one Y adatom on free-standing monolayer 1H-MoS$_{2}$ carrying a columnar O double substitution of S, at the lowest-energy site; r2SCAN+rVV10; nearest-neighbour Y–Mo distance 3.03 Å